* SrNiPN [P4/nmm, #129]: DFT (r2SCAN) dNN(P–N) 1.64 Å, dNN(Ni–P) 2.26 Å, dNN(Sr–N) 2.58 Å